DFT results

Pd9Ni2Te (P4/mmm, tetragonal), neutral Te antisite on the Pd site (site 4 of 4), supercell size: 24 atoms / HSE06 / maximum local spin moment 1.562 μ_B
KFeCl3 (C2/m, monoclinic) / r2SCAN (remark: doubtful: the run may have ended in a false, metastable or unconverged electronic or spin state) / maximum local spin moment 3.400 μ_B; vs experiment: KFeCl3 (Pnma): ordered moment 4.1 μB (for Fe, 4.2 K, neutron diffraction)